Calculated properties

When a sheet of Y₂OSe₂ is calculated with optB88-vdW, the electron affinity is 4.8 eV.